DFT results

trigonal Ca26RuC27Se9 (space group #156)
functional: HSE06 hybrid DFT
computed energy gap including spin-orbit interaction: 1.80 eV
ρ: 3.06 g/cc
E_hull (compound itself excluded from the hull): 124 meV atom⁻¹